DFT results

According to PET-MAD-S 1.6 (machine-learned potential), Sn2HfGeP4 [Cm] (remark: without LO-TO splitting) has a top optical phonon of 408 cm-1.

At the r²SCAN level, BaSr3Ni4Si4 [I4mm] (P = 2 GPa) shows a lowest optical phonon at the zone centre (negative if imaginary) of 80.54 cm⁻¹.

At the mBEEF level, BaMg2N2 [P-3m1] shows a volume of 15.6 Å³/atom.

According to GGA-PBEsol, Ti2W2GeSi [P4mm] has a resistivity times mean free path, ρλ (along c) of 18.27 10⁻¹⁶ Ω m².